Computed values

According to r²SCAN+rVV10, the reaction SiH3CH3(g) → SiH2CH3* + H* (dissociative adsorption) at the two atoms of one dimer (bare Si and bare Si) on clean Si<sub>0.25</sub>Ge<sub>0.75</sub>(001)-(2×1) with a<sub>in</sub>-plane = a_Si (ε = −3.0%) (A = 2.36 nm² per surface cell) (remark: one random arrangement of the alloy) has a ZPE(TS) − ZPE(adsorbed state) of -0.02 eV, a zero-point vibrational energy (ZPVE) correction to the TS energy, relative to the separated reactants of 0.00 eV, a change in zero-point energy on adsorption, before reaction of 0.02 eV and a difference in zero-point energy between the product and the separated reactants (product minus reactants) of 0.04 eV.
At the r²SCAN+rVV10 level, the reaction BH3 → BH2* + H* (dissociative adsorption) on adsorbate-free W(110) (A = 1.13 nm² per surface cell) shows a ZPE(TS) − ZPE(adsorbed state) of -0.09 eV, a zero-point vibrational energy (ZPVE) correction to the TS energy, relative to the separated reactants of -0.02 eV, a change in zero-point energy on adsorption, before reaction of 0.07 eV and a difference in zero-point energy between the product and the separated reactants (product minus reactants) of 0.00 eV.